DFT results

Cu(111) (clean) vs. a-HfO2 (6.7 OH nm⁻²), initial uptake of dichlorobis(cyclopentadienyl)hafnium with no inhibitor, precursor gas at 10 Pa by transition-state theory on optB88-vdW//r2SCAN+rVV10 (no better than guessing on published processes) (remark: r2SCAN+rVV10 missed its lab check on sticking probabilities; first steps on ideal surfaces, not a film's selectivity; one patch of a glass that a learned potential made; the limits are for a further step that takes 1 s or no time; this approach missed its lab check on selectivity; uptake on Cu(111) may be too high) -> lower limit of log10 of the uptake rate on Cu(111) over that on HfO2 (150 °C) -9.2, lower limit of log10 of the uptake rate on Cu(111) over that on HfO2 (250 °C) -10.7, lower limit of log10 of the uptake rate on Cu(111) over that on HfO2 (350 °C) -9.9, upper limit of log10 of the uptake rate on Cu(111) over that on HfO2 (150 °C) -2.0, upper limit of log10 of the uptake rate on Cu(111) over that on HfO2 (250 °C) -2.6, upper limit of log10 of the uptake rate on Cu(111) over that on HfO2 (350 °C) -2.9